Computed values

Within LC-ωPBE-D3(BJ)/SMD//B3LYP-D4, the aqueous cleavage of the Si-Si bond of SiH2(NH2)-SiH3 (a cluster model of silicon-rich nitride) by F⁻ (3 further explicit waters, etchant at 1 mol/L, an alternative to the lowest path found, associative path) (remark: this method missed its lab check; rough, as a constrained structure stands in for a saddle) is found to have a Gibbs free energy barrier at 25 °C (largest rise from the reactants or any preceding minimum) of 90.0 kJ mol⁻¹. Within ωB97M-V/C-PCM//B3LYP-D4, Si-N bond cleavage in SiF3-N(SiH3)2 (silicon nitride cluster model) by CH3COOH in water (explicit solvation by 3 further H2O, 1 mol dm⁻³ etchant, associative mechanism as an alternative to the lowest route found) (remark: this method missed its lab check; rough, as a constrained structure stands in for a saddle; ωB97M-V's Si-N barriers are far below those from measured etch rates) is found to have a Gibbs free energy barrier at 25 °C (largest rise from the reactants or any preceding minimum) of 55.7 kJ mol⁻¹. HF/HCl-induced Si–N scission in Si(CH3)(NH2)2-NHSiH3 (a cluster mimicking SiCN) in aqueous medium (with 3 extra water molecules treated explicitly, 1 mol L⁻¹ preassembled etchant, via an associative pathway) was studied in r2SCAN-D4/SMD//B3LYP-D4 (remark: this method missed its lab check; probably overstates the barrier, as another protonated group would leave first; ωB97M-V's Si-N barriers are far below those from measured etch rates), where its Gibbs free energy barrier at 25 °C (largest rise from the reactants or any preceding minimum) equals 46.2 kJ mol⁻¹ and its common logarithm of the transition-state theory (TST) rate per bond per second with 1 molar pre-associated etchant at 25 °C equals 4.7. Within ωB97M-V/SMD//B3LYP-D4, the water-phase oxidation of Ge-H in the SiGe model cluster Ge(SiH3)3-H by H2O2 with HCl (concerted oxidation pathway, 3 extra explicit waters, 1 mol L⁻¹ pre-associated etchant) (remark: this method missed its lab check; ωB97M-V's barriers for Ge and SiGe are far above those from measured etch rates) is found to have a Gibbs free energy barrier at 25 °C (largest rise from the reactants or any preceding minimum) of 125.2 kJ mol⁻¹ and a common logarithm of the transition-state theory (TST) rate per bond per second with 1 molar pre-associated etchant at 25 °C of -9.1. Within PBE0-D3(BJ)/SMD//B3LYP-D4, the aqueous cleavage of the W-O bond of WO2(OH)-OWO2OH (a cluster model of WO3) by H3PO4 (4 further explicit waters, etchant at 1 mol/L, a path on which the metal first binds the new group) (remark: this method missed its lab check; B3LYP-D4 and ωB97M-V disagree, so the saddle may be misplaced; the metal has fewer neighbors than in many solids, so may react far more easily than its film; the metal may hold too few waters; ωB97M-V's barriers on metals are below measured ones; forms with a further bridge, which can be much lower, were left out) is found to have a Gibbs free energy barrier at 25 °C (largest rise from the reactants or any preceding minimum) of 43.1 kJ mol⁻¹ and a log10 of the reaction rate per bond in 1/s from the Eyring equation at 25 °C with 1 M etchant of 5.2. the aqueous cleavage of the Si-N bond of SiF3-NHSiH3 (a cluster model of silicon nitride) by water (helped by H2SO4) (3 further explicit waters, etchant at 1 mol/L, its parts already together, associative path) was studied in ωB97M-V/C-PCM//B3LYP-D4 (remark: this method missed its lab check; rough, as its top isn't a saddle; ωB97M-V's Si-N barriers are far below those from measured etch rates), where its activation free energy at 25 °C (largest rise from the reactants or any earlier minimum, on or off the pathway) equals 51.6 kJ mol⁻¹. Within r2SCAN-D4/SMD//B3LYP-D4, cleavage of the SiF2-Si back bond (the Si-Si bond) by aqueous HF and H3O⁺ on an edge of a ten-atom Si cluster capped with H, representing a Si(100) face (3 additional explicit water molecules, 1 M preassociated etchant, alternative associative pathway, not the lowest path found) (remark: this method missed its lab check) is found to have a Gibbs free energy barrier at 25 °C (largest rise from the reactants or any preceding minimum) of 93.4 kJ mol⁻¹. NH2O⁻-induced splitting of GeH(SiH3)2-SiH3 (SiGe model cluster) at its Ge–Si bond under aqueous conditions (1 M etchant, +3 explicit H2O, direct reaction, no adduct formed) was studied in LC-ωPBE-D3(BJ)/SMD//B3LYP-D4 (remark: this method missed its lab check; ωB97M-V's barriers for Ge and SiGe are far above those from measured etch rates), where its Gibbs free energy barrier at 25 °C (largest rise from the reactants or any preceding minimum) equals 147.6 kJ mol⁻¹ and its log10 of the reaction rate per bond in 1/s from the Eyring equation at 25 °C with 1 M etchant equals -13.1. the aqueous cleavage of the Si-H bond of Si(CH3)3-H (a cluster model of hydrogen-rich SiC or SiCO) by HF (3 further explicit waters, etchant at 1 mol/L, direct path with no adduct) was studied in LC-ωPBE-D3(BJ)/SMD//B3LYP-D4 (remark: this method missed its lab check), where its Gibbs free energy barrier at 25 °C (largest rise from the reactants or any preceding minimum) equals 131.3 kJ mol⁻¹ and its log10 of the reaction rate per bond in 1/s from the Eyring equation at 25 °C with 1 M etchant equals -10.2. Within ωB97M-V/SMD//B3LYP-D4, Si–Si bond cleavage by water in the Si cluster model Si(OH)3-SiH2SiH3 in the aqueous phase (+3 explicit H2O, pure H2O, associative, not the lowest path found) (remark: this method missed its lab check) is found to have a Gibbs free energy barrier at 25 °C (largest rise from the reactants or any preceding minimum) of 97.7 kJ mol⁻¹. Within PBE0-D3(BJ)/SMD//B3LYP-D4, Ge–N bond cleavage in GeF3-NH2 (a cluster model of an oxidized germanium nitride surface) by HCl in aqueous solution (with 3 extra water molecules treated explicitly, 1 mol L⁻¹ preassembled etchant, via an associative pathway) (remark: this method missed its lab check) is found to have a Gibbs free energy barrier at 25 °C (largest rise from the reactants or any preceding minimum) of 84.1 kJ mol⁻¹ and a common logarithm of the transition-state theory (TST) rate per bond per second with 1 molar pre-associated etchant at 25 °C of -1.9. Si–Si bond breaking by F⁻ attack on Si(SiH3)(OH)2-SiH3 in water (cluster model for Si) (4 added explicit waters, c(etchant) = 1 mol/L, along the associative path) was studied in DLPNO-CCSD(T)/CBS//B3LYP-D4 plus ωB97M-V/SMD solvation (remark: this method missed its lab check), where its Gibbs free energy barrier at 25 °C (largest rise from the reactants or any preceding minimum) equals 45.5 kJ mol⁻¹ and its log10 of the reaction rate per bond in 1/s from the Eyring equation at 25 °C with 1 M etchant equals 4.8. hydrolysis of Si(NH2)3–NHSi(CH3)3 (a cluster mimicking SiCN) at the Si–N bond promoted by H3PO4(aq) (3 added explicit waters, c(etchant) = 1 mol/L, along the associative path) was studied in LC-ωPBE-D3(BJ)/SMD//B3LYP-D4 (remark: this method missed its lab check; probably overstates the barrier, as another protonated group would leave first; another of the molecules may react from a side branch more easily; rough, as its top isn't a saddle; ωB97M-V's Si-N barriers are far below those from measured etch rates), where its activation free energy at 25 °C (largest rise from the reactants or any earlier minimum, on or off the pathway) equals 51.2 kJ mol⁻¹ and its log10 of the reaction rate per bond in 1/s from the Eyring equation at 25 °C with 1 M etchant equals 3.8. Si–N bond cleavage in Si(NH2)2(OH)-N(SiH3)2 (a silicon nitride cluster model) by OH⁻ with N(CH3)4⁺ in aqueous solution (3 additional explicit water molecules, 1 M preassociated etchant, alternative associative pathway, not the lowest path found) was studied in PBE0-D3(BJ)/SMD//B3LYP-D4 (remark: this method missed its lab check; ωB97M-V's Si-N barriers are far below those from measured etch rates), where its Gibbs free energy barrier at 25 °C (largest rise from the reactants or any preceding minimum) equals 73.7 kJ mol⁻¹. Within DLPNO-CCSD(T)/CBS//B3LYP-D4 plus ωB97M-V/SMD solvation, Si–Si bond cleavage in the silicon cluster model SiH3-SiH3 by HF in water (1 further explicit water, etchant at 1 mol/L, direct path with no adduct) (remark: this method missed its lab check; a structure keeps a stray imaginary mode) is found to have a Gibbs free energy barrier at 25 °C (largest rise from the reactants or any preceding minimum) of 160.4 kJ mol⁻¹ and a log10 of the reaction rate per bond in 1/s from the Eyring equation at 25 °C with 1 M etchant of -15.3. Within LC-ωPBE-D3(BJ)/SMD//B3LYP-D4, the aqueous cleavage of the Si-C bond of SiF3-CH2SiH3 (a cluster model of SiC or SiCO) by water (helped by ethylenediamine) (explicit solvation by 3 further H2O, 1 mol dm⁻³ etchant, associative mechanism as an alternative to the lowest route found) (remark: this method missed its lab check) is found to have a Gibbs free energy barrier at 25 °C (largest rise from the reactants or any preceding minimum) of 146.4 kJ mol⁻¹.